Computed values

* AsEu2I (R-3m), U: 2, valence: 2: r²SCAN+U, with Eu²⁺ and U = 2 eV position of the highest occupied 4f level (r2SCAN+U) 0.7 eV, lowest empty 4f level in r2SCAN+U 8.2 eV
* Ti4GaC3 (P63/mmc): r2SCAN line resistivity at 8 nm linewidth and 300 K (square cross-section, r2SCAN with any spin-orbit coupling correction) 30.2 μΩ cm, Drude relaxation time at room temperature 26.1 fs, phonon contribution to the resistivity at 77 K from Ziman's formula with the r2SCAN functional and any spin-orbit coupling (SOC) correction 2.35 μΩ cm, r2SCAN plasma frequency 3.13 eV, relative increase in electron-phonon resistivity with temperature at room temperature in r²SCAN (spin-orbit correction included, if any) 0.420 % per K, resistivity anisotropy ρ_max/ρ_min (r2SCAN, with any spin-orbit correction) 5.47
* AgAlCd2Se4 (I-42m): r²SCAN+rVV10 mean atomic volume 26 Å^3/atom
* Ir2Rh7(01-13) surface (P-3m1): r²SCAN+rVV10 surface energy γ 2.8 J/m²
* B2 HgMn: r2SCAN density 11.62 g/cm3, energy above the convex hull of competing phases 41 meV atom⁻¹, energy of cohesion 1.80 eV atom⁻¹, electronic DOS g(E_F) 0.46 per eV per atom
* F8RaSc2 (C2/m): r2SCAN magnetic moment 0.0 μ_B/atom
* Al8CoY2 (P4/mmm): r2SCAN bulk elastic modulus 93 GPa
* Ca3Ac2Sn4 (P21/c): r2SCAN magnetic moment 0.0 μ_B/atom
* BeTe2Zn (I-42d), temperature: 600, bands: hse06, carriers: electrons, doping: 19: perturbation theory (r²SCAN) high-frequency dielectric constant used as input to AMSET 7.4
* Fe9O10 (P-1): r²SCAN+U magnetic moment 0.3 μ_B/atom
* ScIn3O6 (R3): r²SCAN+rVV10 density 6.50 g/cm3, energy above the convex hull of competing phases 33 meV atom⁻¹, energy of cohesion 5.28 eV atom⁻¹
* BFe3Mn3Si2 (P-62m): r2SCAN mean atomic volume 11 Å^3/atom